Calculations on a (001)-oriented perovskite CaFeO3 surface (No. 62) with r2SCAN yield an E_vac − EF of 5.71 eV.
With r2SCAN, we obtain for the (131) surface of Mg2HfZr3N6 (C2/m) an E_vac − EF of 2.22 eV.
Calculations on the (01-15) surface of Ag2Te3 (R-3m) with r²SCAN+rVV10 yield an E_vac − EF of 5.14 eV.
Calculations on a (11-1)-oriented monoclinic WO2 surface with r2SCAN yield an E_vac − EF of 3.94 eV. Measurements on WO2 (P21/c) find a work function of 4.95 eV.
With r2SCAN, we obtain for a (001)-oriented Y3RuSe2 surface (No. 71) an E_vac − EF of 3.23 eV.
With r2SCAN, we obtain for a (0001)-oriented RhSn surface (No. 189) an E_vac − EF of 4.51 eV.
With r2SCAN, we obtain for a (10-11)-oriented Sc2WB6 surface (No. 166) an E_vac − EF of 3.41 eV.
With r2SCAN, we obtain for the (011) surface of Co2NiB (Pnma) an E_vac − EF of 4.68 eV.